PET-MAD-S 1.6 (machine-learned potential) predicts that Pt2Sn2S6TeSe (space group Cm) (remark: doubtful: it includes the strain energy of another functional's geometry) has an energy of mixing from SnPtS3Se and SnPtS3Te in the P3m1 structure of -1.517 meV/atom.